First-principles data

Calculations on the gas-phase addition MoO2Cl2 + SiCl(CH3)3 → MoO(Si(CH3)3(O))Cl3 with ωB97X-D3(BJ) yield a Hirshfeld partial charge on Mo in the reaction product of 0.88 e and a Hirshfeld partial charge on Si in the reaction product of 0.44 e.

Calculations on the vapor-phase oxidative addition (OA) step Mo(CH2CHCHCH2)2 + HCl → MoH(CH2CHCHCH2)2Cl with ωB97X-D3(BJ) (remark: a species has a lower, rearranged form) yield a Hirshfeld partial charge on Mo in the reaction product of 0.53 e.

With ωB97X-D3(BJ), we obtain for the gas-phase reaction MoH2Cp2 + cyclo[NHSiH2NHSiH2] → MoH(NHSiH2NHSiH3)Cp2 (second reactant: a molecular model of a silazane ring of two Si; surface modeled: silicon nitride) a Hirshfeld partial charge on Mo in the reaction product of 0.49 e and a q_Hirshfeld(Si) at the reaction site in the product of 0.33 e.